Simulation summary

Within ωB97M-V//ωB97X-D3(BJ), the insertion reaction InCl3 + SiHCl → In(SiHCl2)Cl2 in the gas phase is found to have a ΔH_rxn at 298 K of -206.5 kJ/mol, a ΔGr at 1 bar and 100 °C of -148.1 kJ/mol, a ΔGr at 1 bar and 200 °C of -131.6 kJ/mol, a ΔGr at 1 bar and 300 °C of -115.2 kJ/mol and a ΔGr at 1 bar and 400 °C of -98.7 kJ/mol.
Within PBE0-D3(BJ)//ωB97X-D3(BJ), the homogeneous gas-phase protolytic reaction between SiH2INH2 and NH3 producing SiH2(NH2)2 and HI is found to have a ΔH_rxn at 298 K of 33.6 kJ/mol.
Within CCSD(T)//ωB97X-D3(BJ), the homogeneous gas-phase protolytic reaction between TaH2(CH3)Cl2 and H2 producing TaH3Cl2 and CH4 (remark: the same calculation in ωB97M-V missed its lab check on transition metals' reaction enthalpies) is found to have a ΔH_rxn at 298 K of -21.3 kJ/mol.
the gas-phase abstraction SiH(N(CH3)2)3 + F → SiH(N(CH2)(CH3))(N(CH3)2)2 + HF was studied in PBE0-D3(BJ)//ωB97X-D3(BJ), where its ΔH_rxn at 298 K equals -182.8 kJ/mol.
the gas-phase reaction Al(CH3CH(CH3)O)(CH3)2 + H → Al(CH3C(CH3)O)(CH3)2 + H2, an abstraction was studied in PBE0-D3(BJ)//ωB97X-D3(BJ), where its ΔH_rxn at 298 K equals -48.3 kJ/mol.
the gas-phase abstraction Pt(MeCp)(CH3)3 + O → Pt(cyclo[C(CH2)CHCHCHCH])(CH3)3 + OH was studied in r2SCAN-D4//ωB97X-D3(BJ) (remark: the same calculation in ωB97M-V missed its lab check on transition metals' reaction enthalpies), where its ΔH_rxn at 298 K equals -74.1 kJ/mol.
Within r2SCAN-D4//ωB97X-D3(BJ), the gas-phase formation of SnH4 and SiH3CH3 from SnH3(CH3) and SiH4 via ligand exchange (remark: not checked against measurements) is found to have a ΔH_rxn at 298 K of -20.3 kJ/mol.
the gas-phase abstraction Ti(N(CH3)2)2Cl2 + CH3 → Ti(N(CH3)2)2Cl + CH3Cl was studied in ωB97M-V//ωB97X-D3(BJ) (remark: this method missed its lab check on transition metals' reaction enthalpies), where its ΔH_rxn at 298 K equals 66.1 kJ/mol, its ΔGr at 1 bar and 100 °C equals 61.0 kJ/mol, its ΔGr at 1 bar and 200 °C equals 60.3 kJ/mol, its ΔGr at 1 bar and 300 °C equals 59.9 kJ/mol and its ΔGr at 1 bar and 400 °C equals 59.7 kJ/mol.